WSi2 (No. 139), C11b-type structure, tensile axis [001], uniaxial stress state by DFT (r2SCAN) → tensile stress (true) at 1% extension 5.30 GPa, tensile stress (true) at 2.5% extension 12.4 GPa, tensile stress (true) at 5% extension 22.0 GPa, tensile stress (true) at 7.5% extension 29.2 GPa
amorphous SiO2 surface bearing 4.1 OH groups per nm², isopropoxodimethylaluminium adsorbed on a full inhibitor layer of (dimethylamino)trimethylsilane (bound by SiMe3(NMe2) + H* → SiC3H9* + C2H7N; 2.8 per nm²), less one molecule per cell,, 1.45 nm² surface unit cell, gas-phase pressure of 10 Pa by transition-state theory on ωB97M-V//r2SCAN+rVV10 (remark: not checked against measurements; one patch of a glass that a learned potential made; the slab has a lower form; with estimated vibrations) → log₁₀ of the equilibrium fractional surface coverage of the undissociated molecule at 250 °C, reactions excluded -4.8
the gas-phase reaction TiBr3 → TiBr2 + Br by ωB97M-V//PBE0-D3(BJ) (remark: unsure, as CCSD(T) disagrees) → bond dissociation enthalpy (BDE) at 298 K 342.2 kJ mol⁻¹, reaction free energy at 298 K and 1 bar 303 kJ mol⁻¹, reaction free energy at 500 K and 1 bar 275 kJ mol⁻¹, reaction free energy at 700 K and 1 bar 248 kJ mol⁻¹
WF6 adsorbed on bare bixbyite In2O3(111), coverage 0.56 per nm², intact by r2SCAN+rVV10 (remark: not checked against measurements; at best metastable, as a reacted form is lower in r2SCAN+rVV10) → E_ads (negative for stable adsorption) -2.04 eV
InGaZnO4 (P2/m), Zn on Ga's site next to a vacancy of O, with its cations ordered, in its lowest form at each charge by hybrid DFT (HSE06) (remark: a charge isn't stable at this strain; not checked against measurements) → thermodynamic transition level ε(+1/-1) relative to the valence band maximum at a hydrostatic volumetric strain of +1.5% 3.016 eV, Fermi level above EV at which the stable charge state changes between +1 and -1, with +2% biaxial strain in the (001) plane 3.059 eV
monoclinic HfO2, Ti interstitial (Ti_i) by DD-RSH-CAM → d_min(Ti–O), q = -2 2.06 angstrom
amorphous multicomponent oxide with In, Ga and Zn cations in a mole ratio of 2:1:1, O atom (bonded to 3 In at 2.07 to 2.14 Å), sample 3, generated by quenching, no defect introduced by HSE06 on r2SCAN geometries (remark: such values missed their lab check; a learned potential made the glass) → ¹⁷O C_Q 5.52 MHz
amorphous indium-zinc oxide (1:5 In:Zn), O atom (bonded to 2 In and 2 Zn; 3.89 Å from the defect) at interstitial H (charge -1; as H on metal; nearest metals Zn at 1.6 Å, Zn at 1.7 Å, Zn at 2.7 Å, Zn at 2.8 Å and In at 2.8 Å) by DFT (r2SCAN) (remark: such values missed their lab check; a learned potential made the glass; usually not the lowest form at this charge) → ¹⁷O C_Q 2.95 MHz, EFG asymmetry parameter η 0.73
WN (No. 221), Ni impurity, chemical-potential range limited by precipitation of the pure elements or by vacancies forming spontaneously, without other compounds as competing phases by DFT (r2SCAN) (remark: not checked against measurements; this route is in doubt) → activation energy for interstitial diffusion at equilibrium under W-rich conditions, referenced to the most stable site 5.95 eV, activation energy for interstitial diffusion at equilibrium under N-rich conditions, referenced to the most stable site 5.95 eV
Si (No. 227), (211) surface plane, 18.9 Å slab, a cut that shares one atomic plane's atoms between the two sides, reconstructed in a cell of 3.85 × 18.84 Å, for the Si atom 0.56 Å below the outermost atom by DFT (r2SCAN) (remark: may depend on the slab's thickness; the slab may have begun to change phase, so it may depend on the thickness) → q_Bader -0.15 e, nearest-neighbor Si-Si distance 2.292 angstrom, on-site magnetic moment m 0.00 μ_B
Al2O3 (No. 167), corundum structure, (0001)[1-100] shear, all other stress components relaxed by DFT (r2SCAN) → strain energy at 19.2% shear strain 113.8 meV per atom, strain energy at 21% shear strain 128.4 meV per atom
Ge(100)-(2×1), with one Cl on each dimer atom, etch step (*Ge)2(*GeCl)GeCl + MeOH(g) → (*Ge)2(*GeCl)Ge(OCH3) + HCl(g) (MeOH replacing Cl), 1.28 nm² cell by HSE06-D3(BJ)//r2SCAN+rVV10 with a CCSD(T) cluster correction (remark: r2SCAN+rVV10 missed its lab check on barriers; the saddle may be that of another motion) → barrier height ΔE‡ above the adsorbed pre-reaction complex 0.66 eV, saddle-point energy relative to the separated-reactant asymptote 0.36 eV, reverse barrier height measured from the adsorbed product state 0.18 eV, overall activation barrier including desorption (largest uphill energy difference from any state to a later one) 0.72 eV
Hf single atom on freestanding graphene with a one-hexagon pore whose 6 edge atoms are singly passivated by H by rev-vdW-DF2 on r2SCAN+rVV10 geometries (remark: not checked against measurements; a trap on the path costs more to leave) → permeation barrier across the sheet, referenced to the landing site 0.78 eV
gas-phase dissociative electron attachment e⁻ + Si(nPr)Cl2 → SiCl2⁻ + nPr by ωB97M-V//ωB97X-D3(BJ) (remark: not checked against measurements) → 0 K thermochemical limit for the reaction 0.70 eV
first intermediate (INT1) of the Si(OH)2F-OSi(OH)3 + H2F3⁻ reaction in water (Si–O bond cleavage, cluster model of SiO2), 3 further explicit waters, etchant at 1 mol/L, associative path; at this point: adduct by ωB97M-V/SMD//B3LYP-D4 → bond order (Wiberg) of the Si–O linkage to the departing fragment 0.66, central Si atomic charge (IAO) 1.96 e, partial charge on the leaving oxygen from intrinsic atomic orbital analysis -1.02 e
H3O⁺-mediated hydrolytic cleavage of the Si–Si bond in the silicon model cluster Si(SiH3)(OH)2-SiH3 in aqueous acid, with 3 extra water molecules treated explicitly, 1 mol L⁻¹ etchant, direct pathway involving no adduct by ωB97M-V/C-PCM//B3LYP-D4 (remark: this method missed its lab check; probably too high, as the hydronium must stay beside the bond) → Gibbs energy of activation at 25 °C taken as the largest increase from the reactants or any preceding minimum 155.9 kJ mol⁻¹, base-10 logarithm of the per-bond Eyring rate in s⁻¹ at 25 °C and an etchant concentration of 1 mol L⁻¹ -14.5